Computed values

Calculations on CuSbS₂ (R3m, no. 160) with DFT-PBE yield a density of states within about 0.2 eV of the Fermi level of 0.556 states/eV per atom and a mean Fermi velocity of 4.374 10⁵ m/s.

Calculations on ordered Zr₀.₁₂₅Ti₀.₈₇₅Si (Amm2, no. 38) ((100)-plane biaxial strain: -0.8%) with DFT-PBEsol yield a density of states within about 0.4 eV of the Fermi level of 0.585 states/eV per atom, an energy relative to the unstrained cell of 1.145 meV/atom and a mean in-plane stress, positive in tension of -1.563 GPa.

Calculations on HfZr₃CN₃ (R3m, no. 160) ((0001)-plane biaxial strain: -1.2%) with DFT-PBE yield a density of states within about 0.2 eV of the Fermi level of 0.288 states/eV per atom, an energy relative to the unstrained cell of 5.447 meV/atom and a mean in-plane stress, positive in tension of -5.901 GPa.

Calculations on Sr₂ZrNbO₆ (P4/mmm, no. 123) with DFT (r2SCAN) yield an energy of formation of -3.3 eV/atom.